{"formula": "BaNi2Zn9", "sg": "I4_1/amd", "xc": "r2SCAN meta-GGA", "imaginary dielectric function ε2 (interband only) at 0.5 eV": 118, "imaginary dielectric function ε2 (interband only) at 0.75 eV": 67, "imaginary dielectric function ε2 (interband only) at 1 eV": 38, "imaginary dielectric function ε2 (interband only) at 1.25 eV": 27, "imaginary dielectric function ε2 (interband only) at 1.5 eV": 26, "imaginary dielectric function ε2 (interband only) at 2 eV": 23}
{"formula": "Sr2Ag17", "sg": "R-3m", "xc": "r2SCAN meta-GGA", "imaginary dielectric function ε2 (interband only) at 0.5 eV": 114, "imaginary dielectric function ε2 (interband only) at 0.75 eV": 48, "imaginary dielectric function ε2 (interband only) at 1 eV": 39, "imaginary dielectric function ε2 (interband only) at 1.25 eV": 19, "imaginary dielectric function ε2 (interband only) at 1.5 eV": 9.9, "imaginary dielectric function ε2 (interband only) at 2 eV": 4.2}
{"formula": "Pd5Ge", "sg": "C2/m", "xc": "r2SCAN meta-GGA", "imaginary dielectric function ε2 (interband only) at 3 eV": 11, "imaginary dielectric function ε2 (interband only) at 5 eV": 5.8}
{"formula": "Ca5YPd6", "sg": "Cmmm", "xc": "r2SCAN meta-GGA", "imaginary dielectric function ε2 (interband only) at 0.5 eV": 35, "imaginary dielectric function ε2 (interband only) at 0.75 eV": 54, "imaginary dielectric function ε2 (interband only) at 1 eV": 47, "imaginary dielectric function ε2 (interband only) at 1.25 eV": 37, "imaginary dielectric function ε2 (interband only) at 1.5 eV": 20, "imaginary dielectric function ε2 (interband only) at 2 eV": 7.7}
{"formula": "LuPt2B", "sg": "P6_222", "xc": "r2SCAN meta-GGA", "imaginary dielectric function ε2 (interband only) at 0.5 eV": 35, "imaginary dielectric function ε2 (interband only) at 0.75 eV": 36, "imaginary dielectric function ε2 (interband only) at 1 eV": 40, "imaginary dielectric function ε2 (interband only) at 1.25 eV": 31, "imaginary dielectric function ε2 (interband only) at 1.5 eV": 29, "imaginary dielectric function ε2 (interband only) at 2 eV": 17}
{"formula": "Sc2Rh5In", "sg": "Pbam", "xc": "r2SCAN meta-GGA", "imaginary dielectric function ε2 (interband only) at 0.5 eV": 104, "imaginary dielectric function ε2 (interband only) at 0.75 eV": 65, "imaginary dielectric function ε2 (interband only) at 1 eV": 44, "imaginary dielectric function ε2 (interband only) at 1.25 eV": 25, "imaginary dielectric function ε2 (interband only) at 1.5 eV": 20, "imaginary dielectric function ε2 (interband only) at 2 eV": 21}
{"formula": "pyrite-type OsTe2", "xc": "r2SCAN meta-GGA", "imaginary dielectric function ε2 (interband only) at 0.5 eV": 1.1, "imaginary dielectric function ε2 (interband only) at 0.75 eV": 0.89, "imaginary dielectric function ε2 (interband only) at 1 eV": 0.86, "imaginary dielectric function ε2 (interband only) at 1.25 eV": 1.3, "imaginary dielectric function ε2 (interband only) at 1.5 eV": 2.0, "imaginary dielectric function ε2 (interband only) at 2 eV": 4.4}
{"formula": "Hf2Rh2Ag", "sg": "P4/mbm", "xc": "r2SCAN meta-GGA", "imaginary dielectric function ε2 (interband only) at 0.5 eV": 80, "imaginary dielectric function ε2 (interband only) at 0.75 eV": 48, "imaginary dielectric function ε2 (interband only) at 1 eV": 35, "imaginary dielectric function ε2 (interband only) at 1.25 eV": 23, "imaginary dielectric function ε2 (interband only) at 1.5 eV": 17, "imaginary dielectric function ε2 (interband only) at 2 eV": 15}